Within r2SCAN meta-GGA, BeZn2O3 (space group Cmc21, no. 36) (temperature: 300) is found to have a largest eigenvalue of κ_lat (r2SCAN, phonon BTE, T = 300 K) of 21.56 W/m·K, an isotopically pure average lattice thermal conductivity at 300 K (r2SCAN, BTE) of 21.43 W/m·K, a four-phonon contribution to the total scattering rate of heat-carrying phonons at 300 K (BTE, r2SCAN) of 5.5 %, a phonon mean free path at 50% cumulative lattice thermal conductivity at 300 K (BTE, r2SCAN) of 156.2 nm, a κ_lat along the a axis at 300 K from the phonon Boltzmann equation in r2SCAN of 18.70 W/m·K and a lattice thermal conductivity along the b axis at 300 K (BTE, r2SCAN) of 20.34 W/m·K. Within r2SCAN meta-GGA, Ta3BiS6 (space group R-3c, no. 167) (temperature: 300) (remark: without scattering by electrons) is found to have a largest eigenvalue of κ_lat (r2SCAN, phonon BTE, T = 300 K) of 10.90 W/m·K, an isotopically pure average lattice thermal conductivity at 300 K (r2SCAN, BTE) of 8.20 W/m·K, a κ_lat along the a axis at 300 K from the phonon Boltzmann equation in r2SCAN of 10.90 W/m·K, a lattice thermal conductivity along the b axis at 300 K (BTE, r2SCAN) of 10.90 W/m·K and a κL along c at 300 K (r2SCAN-BTE) of 2.55 W/m·K. Within r2SCAN meta-GGA, SiBCP (space group P3m1, no. 156) (temperature: 300, grain: 20) is found to have a largest eigenvalue of κ_lat (r2SCAN, phonon BTE, T = 300 K) of 412.05 W/m·K, an isotopically pure average lattice thermal conductivity at 300 K (r2SCAN, BTE) of 415.77 W/m·K, a four-phonon contribution to the total scattering rate of heat-carrying phonons at 300 K (BTE, r2SCAN) of 1.5 %, a phonon mean free path at 50% cumulative lattice thermal conductivity at 300 K (BTE, r2SCAN) of 780.6 nm, a κ_lat along the a axis at 300 K from the phonon Boltzmann equation in r2SCAN of 412.05 W/m·K and a lattice thermal conductivity along the b axis at 300 K (BTE, r2SCAN) of 412.05 W/m·K. Hf2Ac2O5S2 (space group I4/mmm, no. 139) (temperature: 300) was studied in r2SCAN meta-GGA, where its largest eigenvalue of κ_lat (r2SCAN, phonon BTE, T = 300 K) equals 12.24 W/m·K, its isotopically pure average lattice thermal conductivity at 300 K (r2SCAN, BTE) equals 10.08 W/m·K, its four-phonon contribution to the total scattering rate of heat-carrying phonons at 300 K (BTE, r2SCAN) equals 5.5 %, its phonon mean free path at 50% cumulative lattice thermal conductivity at 300 K (BTE, r2SCAN) equals 78.5 nm, its κ_lat along the a axis at 300 K from the phonon Boltzmann equation in r2SCAN equals 12.24 W/m·K and its lattice thermal conductivity along the b axis at 300 K (BTE, r2SCAN) equals 12.24 W/m·K. Al4B6O15 (space group R3, no. 146) (temperature: 300) was studied in r2SCAN meta-GGA, where its largest eigenvalue of κ_lat (r2SCAN, phonon BTE, T = 300 K) equals 23.31 W/m·K, its isotopically pure average lattice thermal conductivity at 300 K (r2SCAN, BTE) equals 15.29 W/m·K, its four-phonon contribution to the total scattering rate of heat-carrying phonons at 300 K (BTE, r2SCAN) equals 4.5 %, its phonon mean free path at 50% cumulative lattice thermal conductivity at 300 K (BTE, r2SCAN) equals 81.8 nm, its κ_lat along the a axis at 300 K from the phonon Boltzmann equation in r2SCAN equals 11.18 W/m·K and its lattice thermal conductivity along the b axis at 300 K (BTE, r2SCAN) equals 11.18 W/m·K. Within r2SCAN meta-GGA, CoBO3 (space group P6322, no. 182) is found to have a largest eigenvalue of κ_lat (r2SCAN, phonon BTE, T = 300 K) of 49.32 W/m·K. Rb5SnP3 (space group P21/c) (temperature: 300) was studied in r2SCAN+rVV10, where its largest eigenvalue of κ_lat (r2SCAN, phonon BTE, T = 300 K) equals 0.39 W/m·K, its isotopically pure average lattice thermal conductivity at 300 K (r2SCAN, BTE) equals 0.36 W/m·K, its four-phonon contribution to the total scattering rate of heat-carrying phonons at 300 K (BTE, r2SCAN) equals 13.5 %, its phonon mean free path at 50% cumulative lattice thermal conductivity at 300 K (BTE, r2SCAN) equals 7.1 nm, its κ_lat along the a axis at 300 K from the phonon Boltzmann equation in r2SCAN equals 0.36 W/m·K and its lattice thermal conductivity along the b axis at 300 K (BTE, r2SCAN) equals 0.32 W/m·K. Within r2SCAN meta-GGA, W2SnMg4O12 (space group R-3, no. 148) (temperature: 300) is found to have a largest eigenvalue of κ_lat (r2SCAN, phonon BTE, T = 300 K) of 7.40 W/m·K, an isotopically pure average lattice thermal conductivity at 300 K (r2SCAN, BTE) of 7.41 W/m·K, a four-phonon contribution to the total scattering rate of heat-carrying phonons at 300 K (BTE, r2SCAN) of 2.9 %, a phonon mean free path at 50% cumulative lattice thermal conductivity at 300 K (BTE, r2SCAN) of 51.9 nm, a κ_lat along the a axis at 300 K from the phonon Boltzmann equation in r2SCAN of 7.40 W/m·K and a lattice thermal conductivity along the b axis at 300 K (BTE, r2SCAN) of 7.40 W/m·K. ordered Hf0.5Zr0.5O2 (space group Cmmm, no. 65) (temperature: 300) was studied in r2SCAN meta-GGA, where its largest eigenvalue of κ_lat (r2SCAN, phonon BTE, T = 300 K) equals 27.82 W/m·K, its isotopically pure average lattice thermal conductivity at 300 K (r2SCAN, BTE) equals 20.31 W/m·K, its four-phonon contribution to the total scattering rate of heat-carrying phonons at 300 K (BTE, r2SCAN) equals 5.8 %, its phonon mean free path at 50% cumulative lattice thermal conductivity at 300 K (BTE, r2SCAN) equals 35.4 nm, its κ_lat along the a axis at 300 K from the phonon Boltzmann equation in r2SCAN equals 17.16 W/m·K and its lattice thermal conductivity along the b axis at 300 K (BTE, r2SCAN) equals 15.40 W/m·K. Cd5OS4 (space group I-4m2) was studied in r2SCAN meta-GGA, where its largest eigenvalue of κ_lat (r2SCAN, phonon BTE, T = 300 K) equals 6.86 W/m·K and its proportion of κ_lat remaining with grain-boundary scattering in 50 nm grains at 300 K (r²SCAN meta-GGA) equals 46 %. Au3Sc2YSb4 (space group I-42d, no. 122) (temperature: 300) was studied in r2SCAN+rVV10, where its largest eigenvalue of κ_lat (r2SCAN, phonon BTE, T = 300 K) equals 1.05 W/m·K, its isotopically pure average lattice thermal conductivity at 300 K (r2SCAN, BTE) equals 1.03 W/m·K, its four-phonon contribution to the total scattering rate of heat-carrying phonons at 300 K (BTE, r2SCAN) equals 11.0 %, its phonon mean free path at 50% cumulative lattice thermal conductivity at 300 K (BTE, r2SCAN) equals 44.7 nm, its κ_lat along the a axis at 300 K from the phonon Boltzmann equation in r2SCAN equals 1.05 W/m·K and its lattice thermal conductivity along the b axis at 300 K (BTE, r2SCAN) equals 1.05 W/m·K. Within r2SCAN meta-GGA, Th3CrLu2O12 (space group Cmme, no. 67) (temperature: 300) is found to have a largest eigenvalue of κ_lat (r2SCAN, phonon BTE, T = 300 K) of 7.14 W/m·K, an isotopically pure average lattice thermal conductivity at 300 K (r2SCAN, BTE) of 5.47 W/m·K, a four-phonon contribution to the total scattering rate of heat-carrying phonons at 300 K (BTE, r2SCAN) of 6.4 %, a phonon mean free path at 50% cumulative lattice thermal conductivity at 300 K (BTE, r2SCAN) of 12.8 nm, a κ_lat along the a axis at 300 K from the phonon Boltzmann equation in r2SCAN of 6.84 W/m·K and a lattice thermal conductivity along the b axis at 300 K (BTE, r2SCAN) of 7.14 W/m·K.